Computed values

Crystal	Symmetry	Functional	Bulk modulus [GPa]	experimental value
Ba₂RuTaO₆	Fm3̄m	MACE-MPA-0 (machine-learned potential)	162	-
GaAs (gallium(III) arsenide)	-	GGA-PBEsol	70	bulk modulus 75.3 GPa (zincblende)
ScAu₂	I4/mmm	GGA-PBEsol	140	-
TiAgPt2	P-6m2	r²SCAN	165	-